Computed values

- RuHfSi (010) surface [Pnma], film 4.0 angstroms in thickness: HSEsol (remark: doubtful: it includes the strain energy of another functional's geometry) surface energy 2.9 J/m²
- Be2Zn3Se5 [R3m], (11-20) surface, 5.8 Å film: HSE06 hybrid DFT surface energy 0.4 J/m²
- PdPt2Ti2 [P4/mbm]: r2SCAN+SOC density of states within about 0.4 eV of the Fermi level 0.625 states/eV per atom
- Cd3LiRbO4 (010) surface [Cm], film 5.5 angstroms in thickness: GAM electron affinity 3.6 eV
- Ni4CoO8 [C2/m], Pd(Ni) defect (site 3 of 3), 1-in-8 replacement: r2SCAN meta-GGA (remark: doubtful: two programs disagree under PBEsol) substitution energy 1.8 eV
- B2 TiCo [Pm-3m]: WC density of states within about 0.4 eV of the Fermi level 1.161 states/eV per atom, spin polarisation near the Fermi level 10.49 %, largest spin moment on one atom 0.707 μB
- NiCo5NbTa [P4/mmm], Nb(Co)^{0} defect (next to 6 Co, 2 Nb, 2 Ni and 2 Ta), pure-element reservoirs, 32-atom supercell: r2SCAN+rVV10 (remark: doubtful: it includes the strain energy of another functional's geometry) formation energy 0.7 eV
- Zr4Mg5, (101) slab, t_film ≈ 8 Å, surface ∥ parent {103}_tet: DFT (PBEsol) lattice constant a 9.896 Å, lattice constant b 10.70 Å, mean distance to the nearest neighbour 2.949 Å, height between the outermost atoms 6.026 Å